Calculated properties

Ga2HfLi2Pt2Ti in P-4m2, tetragonal by HSE06 -> calculated minimum direct energy gap 2.01 eV, calculated band gap including spin-orbit coupling 1.70 eV, calculated lowest direct bandgap including spin-orbit interaction 1.92 eV